Calculated properties

At the r2SCAN+D3(BJ) level, Sn2CuAg5 in Pmm2 (-0.5% uniaxial strain along [010]) shows a density of states within about 0.2 eV of the Fermi energy of 0.262 states/eV per atom.